{"compound": "NbTeBr3", "space_group": "P2/c", "system": "neutral niobium monovacancy, periodic cell with 40 atoms", "method": "HSE06+D3(BJ)", "calculated max. energy gap near E_F [eV]": 0.963, "calculated E_LUMO − E_HOMO [eV]": 0.963, "total spin moment per cell [Bohr magnetons]": 1, "largest atomic spin magnetic moment [Bohr magnetons]": 0.411}
{"compound": "ordered Mg0.75Zn0.25Au", "space_group": "P4/mmm", "system": "(110) slab, 11.5 Å thick film", "method": "DFT (PBEsol)", "remark": "doubtful", "density of states within about 0.2 eV of the Fermi energy [states/eV per atom]": 0.362}